First-principles data

Q: What does ωB97M-V//ωB97X-D3(BJ) give for gaseous As(NHMe)2 (name: bis(methylamido)arsenic) (remark: not checked against measurements)?
A: The adiabatic electron affinity is 0.81 eV.

Q: What does r²SCAN give for a Ga atom (with a share of the trapped electrons; neighbours O at 1.84, 1.88 and 1.89 Å; nearest metal In at 2.63 Å; 2.2 Å from the defect) at an O vacancy holding one H (charge -1; as H on metal; the missing O was bonded to 1 In and 3 Ga; nearest metals Ga at 2.0 Å, Ga at 2.2 Å, Ga at 2.5 Å, In at 2.5 Å and In at 2.9 Å) in amorphous InGaZnO4 (remark: a learned potential made the glass; metals trap two of the electrons, and in HSE06 such forms are almost never as stable as charge +1)?
A: The gain of s electrons in the atom's sphere (relative to the same atom without the defect) is 0.07.

Q: What does harmonic transition-state theory on optB88-vdW//rev-vdW-DF2 give for CHNH$_2$_ads → CHNH_ads + H_ads on silicon-terminated tetragonal WSi$_2$(112) (remark: the same calculation in rev-vdW-DF2 missed its lab check on barriers; the surface itself rearranges)?
A: The log10 of the forward rate constant in s⁻¹ (200 °C) is 5.7, the log10 of the forward rate constant in s⁻¹ (300 °C) is 7.1 and the log10 of the forward rate constant in s⁻¹ (400 °C) is 8.1.

Task: estimate the GGA-PBEsol result for the band of the symmetric As-Cl stretch of Cl bonded to As (one mode per cell) at the reacting site after the step AsCl3(g) → AsCl2* + Cl* (at the two atoms of one dimer (bare Si and bare Si)) on Si(001)-2×1 with adsorbed Cl on all spectator sites (cell area 2.4 nm²) (remark: not checked against measurements; the product may have lower forms).
Answer: infrared intensity (per cell, field normal to the surface) 13 km/mol

Task: estimate the rev-vdW-DF2 result for cyclo-C(CH$_2$CH$_3$)CH$_2$CH$_2$CH$_2$CH$_2$CH_ads at the Ru(10-11) surface (remark: this method missed its lab check).
Answer: adsorption energy (negative if bound) -1.63 eV and formation energy (against CH4(g) and H2(g)) 4.70 eV

Task: estimate the r²SCAN on HSE06 geometries result for a vacant Si site in zinc-blende SiGe (an ordered alloy, charge -2, spin 1, about C3v symmetry, nucleus: Si with 4 Ge at 2.40 to 2.44 Å, 4.45 Å from the atom with the most spin, mean of 3 alike) (remark: the ground state is unsure).
Answer: net spin on the atom (in its Voronoi cell) 0.017 electrons

Task: estimate the r²SCAN-D4//ωB97X-D3(BJ) result for the capture of a free electron by vapor-phase RuF2(NH2) with dissociation to RuF2⁻ + NH2 (remark: not checked against measurements; a ground state's spin is unsure).
Answer: thermochemical threshold energy at 0 K 0.28 eV

Q: What does HSE06 on r²SCAN geometries give for an O atom (bonded to 1 In and 3 Zn at 1.92 to 2.25 Å) in a-InGaZnO (In:Ga:Zn = 5:1:3) (pristine structure from quench run 3) (remark: such values missed their lab check; a learned potential made the glass)?
A: The quadrupole coupling C_Q of ¹⁷O is 3.17 MHz.

Task: estimate the r²SCAN result for the (32-53)-twin boundary in WC-prototype TaN (remark: not checked against measurements; a lower structure may exist).
Answer: work of separation 3.78 J/m²

Task: estimate the ωB97M-V//r²SCAN+rVV10 result for the reaction Hf* + N2H4(g) → Hf(N2H4)* at a top Hf atom (originally bonded to 4 O and 3 Cl) on m-HfO$_2$(-111) chlorinated to 9.2 Cl per nm² (1.31 nm² surface cell) (remark: not checked against measurements; includes the strain of a crowded layer; may include a rearrangement of the surface).
Answer: reaction energy of the ligand's uptake -1.77 eV

Q: What does PBE0-D3(BJ)//ωB97X-D3(BJ) give for the reaction SiF$_2$(NH$_2$)$_2$(g) + e⁻ → SiF(NH$_2$)$_2$⁺(g) + F⁻(g) + e⁻ (remark: not checked against measurements)?
A: The thermochemical threshold energy at 0 K is 9.99 eV.

Q: What does r²SCAN+rVV10 give for the etch step (*N)3SiF + HF(g) + NH3(g) → (*N)2SiF2 + *NH + NH3(g) (HF breaking the Si-N back bond, with NH3 as the proton's relay) on a-Si$_3$N$_4$ with 4.3 NH$_2$/nm² and 4.3 NH/nm² (1.16 nm² slab cell, reaction at the Si with starting bonds of 1.60 Å to F and 1.73, 1.76 and 1.78 Å to N, of which the 1.73 Å one is cleaved) (remark: not checked against measurements; its edge-sharing tetrahedra may be unusually reactive; one patch of a glass that a learned potential made; one site of one small amorphous model; other bonds change too; the surface is metastable, as it has a lower form)?
A: The reaction energy (from the separated reactants to the separated products) is -0.40 eV and the reaction energy (from the separated reactants to the adsorbed products, before desorption) is -0.87 eV.

Q: What does ωB97M-V//PBE0-D3(BJ) give for the gas-phase reaction TaI → Ta + I (remark: spin-orbit coupling is treated only roughly; a ground state's spin is unsure)?
A: The bond dissociation enthalpy at 298 K is 233.1 kJ/mol, the Gibbs energy of reaction at 298 K and 1 bar is 206 kJ/mol, the Gibbs energy of reaction at 500 K and 1 bar is 188 kJ/mol and the Gibbs energy of reaction at 700 K and 1 bar is 169 kJ/mol.

Task: estimate the r²SCAN result for an O atom (bonded to 3 In; 3.60 Å from the defect) at interstitial H (charge +1; as a hydroxyl; nearest metals In at 2.5 Å, In at 2.6 Å, In at 2.7 Å, In at 2.7 Å and In at 2.7 Å) in am-In$_2$O$_3$ (remark: such values missed their lab check; a learned potential made the glass).
Answer: quadrupole coupling C_Q of ¹⁷O 4.72 MHz and field-gradient asymmetry η 0.39

Task: estimate the LAK result for CsCl-type LaTl (structure optimized with r2SCAN).
Answer: product ρλ of resistivity and mean free path (constant mean free path) 25.8 ×10⁻¹⁶ Ω m²

Task: estimate the B2GP-PLYP-D3(BJ)//ωB97X-D3(BJ) result for the gas-phase dissociative ionization e⁻ + ZrCl3(OtBu) → ZrCl3 + OtBu⁺ (rearranged) + 2 e⁻ (remark: not checked against measurements).
Answer: thermochemical threshold energy at 0 K 11.15 eV

Task: estimate the PBE0-D3(BJ)//ωB97X-D3(BJ) result for the gas-phase dissociation ZnCl(NEtMe) → ZnCl + NEtMe (remark: not checked against measurements).
Answer: bond dissociation energy at 0 K 2.73 eV

Q: What does PBE0-D3(BJ) give for the gas-phase reaction SnEt4 + H2O → SnEt3(OH) + C2H6 (remark: not checked against measurements; the barrier from the reactants' complex may be much higher)?
A: The activation enthalpy at 298 K (one step, from separated reactants) is 129.0 kJ/mol and the activation entropy at 298 K and 1 bar (one step, from separated reactants) is -153 J/(mol K).

Q: What does r²SCAN give for a F atom occupying a C lattice site in 4H-silicon carbide (4H polytype, -1 charge state, C site with 4 Si neighbors at 1.88–1.90 Å) (remark: such values missed their lab check; the frozen core may make Si's shifts 10 to 20% too large)?
A: The initial-state Si 2p binding-energy shift from the perfect crystal (one atom 4.3 Å from the defect's centre) is -0.45 eV and the initial-state Si 2p binding-energy shift from the perfect crystal (mean over 2 atoms 4.7 Å from the defect's centre) is -0.38 eV.

Q: What does RPBE//rev-vdW-DF2 give for the reaction NH* + O* → OH* + N* on Al-terminated θ-CuAl2(001) (remark: not checked against measurements)?
A: The reaction energy (each species adsorbed separately) is 1.24 eV.

Task: estimate the scalar-relativistic CCSD(T) result for an isolated neutral Lu–Tl atom pair (lowest electronic state found, classical scattering, repulsive part of the potential, vs. center-of-mass energy) (remark: not checked against measurements).
Answer: momentum-transfer cross section (at 100 eV) 5.81 Å² and momentum-transfer cross section (at 300 eV) 3.76 Å²

Q: What does r²SCAN+rVV10 give for fluorinated rutile-phase TiO$_2$(110) in a rearranged configuration with bridging and terminal fluorine, at an adsorbed HF loading of 7.0/nm² (1.15 nm² surface cell) (remark: a rebuilt layer, which a real surface needn't reach; sensitive to the slab's thickness)?
A: The highest occupied level of the slab's upper half (relative to vacuum) is -8.84 eV and the lowest unoccupied level of the slab's upper half (relative to vacuum) is -5.62 eV.

Q: What does r²SCAN give for Cu substituting for Al at the Σ3 (111)[1-10] symmetric tilt grain boundary in CsCl-type RuAl (6.49 solute atoms per nm²)?
A: The shortest Cu-Ru distance is 2.64 Å, the shortest Cu-Al distance is 3.08 Å, the Bader charge of the Cu solute is 0.09 e and the expansion normal to the boundary, relative to the clean one is -0.03 Å.

Task: estimate the B3LYP-D4/C-PCM with 12 explicit outer waters result for Zn(OH)(H$_2$O)$_5$⁺ (aq) (octahedral coordination, spin singlet).
Answer: mean bond length from Zn to hydroxide 2.016 Å, mean bond length from Zn to water 2.184 Å, mean number of hydrogen bonds donated to the outer waters 11 and mean number of hydrogen bonds accepted from the outer waters 5

Task: estimate the r²SCAN+rVV10 + transition-state theory with a kT/h prefactor result for an O vacancy near the interface of amorphous HfO$_2$ on one-layer MoS$_2$ (1.1 Å into the amorphous HfO2 from interface 1, total charge +2, reaction: H in the O vacancy + H on a nearby anion → the vacancy + H2) (remark: one path at one site in one model; may include a change elsewhere in the stack; not checked against measurements).
Answer: log10 of the zero-point-corrected reverse rate per second (at 125 °C) -0.4 and log10 of the zero-point-corrected reverse rate per second (at 400 °C) 5.2

Q: What does HSE06 on r²SCAN geometries give for an O atom (bonded to 1 In and 3 Zn at 1.92 to 2.19 Å) (the higher in coupling of 2 such) in a-InGaZnO (In:Ga:Zn = 1:1:4) (pristine structure from quench run 3) (remark: such values missed their lab check; a learned potential made the glass)?
A: The quadrupole coupling C_Q of ¹⁷O is 3.71 MHz.

Task: estimate the BEEF-vdW on rev-vdW-DF2 geometries result for an ordered monolayer of the sulfonic acid C12H26O3S (R-SO3H → RSO3* + H*, R = dodecyl, H* on a surface anion) on bare monoclinic WO3(001) (3.69 molecules per nm², 2 per cell) (remark: not checked against measurements; protons moved, so the layer isn't quite the equation's product).
Answer: reaction energy per molecule (from the uncoated surface and the gas, negative if favourable) -1.50 eV

Task: estimate the PBEsol on HSE06 geometries result for an oxygen divacancy in HfZrO$_4$ (HZO) (space group Pc) (polar orthorhombic phase, Hf and Zr in alternate (001) planes, charge +1, spin 1/2, on the O site with 1 Hf and 2 Zr at a mean 2.11 Å and the O site with 2 Hf and 2 Zr at a mean 2.19 Å, about C1 symmetry, nucleus: Zr with 5 O at 2.03 to 2.29 Å, 3.93 Å from the atom with the most spin) (remark: the isotropic part is numerically unsure by about 3 MHz; the isotropic part lacks core polarization).
Answer: isotropic ⁹¹Zr hyperfine coupling a -23.0 MHz

Task: estimate the r²SCAN+rVV10//rev-vdW-DF2 result for cyclo-C(CH$_2$)CHCHCHCH_ads at the Rh(111) surface (remark: the same calculation in rev-vdW-DF2 missed its lab check; the slab's lower magnetic state isn't used).
Answer: adsorption energy (negative if bound) -4.20 eV and formation energy (against CH4(g) and H2(g)) 4.64 eV

Q: What does LAK on r²SCAN geometries give for an O atom (neighbours Ga at 1.84 Å (which has 4 O), In at 2.07 Å (4 O), In at 2.26 Å (7 O); 2.46 Å from the defect) at an O vacancy (charge +1; the missing O was bonded to 1 In, 1 Ga and 1 Zn; nearest metals Zn at 1.8 Å, In at 1.9 Å, Ga at 2.4 Å, Zn at 3.0 Å and In at 3.3 Å) in amorphous In-Ga-Zn oxide (In:Ga:Zn = 2:1:2) (remark: a learned potential made the glass; this form is never the stable one in HSE06)?
A: The net s spin on the atom (in its PAW sphere) is 0.006 electrons and the net p spin on the atom (in its PAW sphere) is 0.064 electrons.

Task: estimate the r²SCAN+rVV10 result for Si2Cl6 adsorbed on SiOCH model surface of methylated a-SiO$_2$ (2.8 Si-CH$_3$/nm², 1.4 OH/nm²) (1.45 nm² supercell) (remark: one patch of a glass that a learned potential made; the slab may have a lower form).
Answer: change in the cell's dipole moment on adsorption (positive if its positive end points outward) -0.01 e Å, zero-point correction to the adsorption energy 0.01 eV and harmonic entropy of adsorption (250 °C, 1 bar) -170 J/(mol K)

Task: estimate the GGA-PBEsol result for oxygen atoms inserted at random interstitial positions in RhSi (rhodium silicide) (space group Pnma) (N$_{defects}$/N$_{sites}$ = 6.0/100) (remark: many defects may have changed form on relaxing).
Answer: root-mean-square displacement of the atoms from their lattice sites 0.26 Å, largest principal strain against the perfect crystal at equal volume (in any cell, uncertain by up to 2 points) 1.5 %, mean number of Si neighbors of an interstitial 2.7 and mean number of Rh neighbors of an interstitial 1